Within HISS, interstitial H near the interface of amorphous ZrO2 on amorphous Al2O3 (0.3 Å into the amorphous Al2O3 from interface 2, bonded to 1 O at charge +1, bonded to 2 Zr at charge -1) (remark: one site in one model; a metastable level in HSE06; the H stays a proton, with its electrons on the stack's own atoms; its depth differs with its charge; the same calculation in HSE06 missed its lab check) is found to have an ε(+1/0) − E_VBM, a-ZrO₂ of 5.42 eV.